DFT results

| Crystal | System | Functional | net unpaired spin inside the atomic Voronoi polyhedron [electrons] | s-orbital spin population in the atom's PAW sphere [electrons] | Site-projected net spin of p character (PAW sphere) [electrons] | d-projected spin magnetization within the atom's PAW sphere [electrons] |
|---|---|---|---|---|---|---|
| 4H-SiC | sulfur substituting for carbon next to sulfur substituting for carbon, 4H polytype, charge +1, spin 1/2, on the hexagonal site of C and the quasi-cubic site of C, about Cs symmetry, nucleus: Si with 3 C at 1.84 to 1.86 Å and 1 S at 2.29 Å, with the most spin | HSE | 0.249 | 0.010 | 0.089 | 0.018 |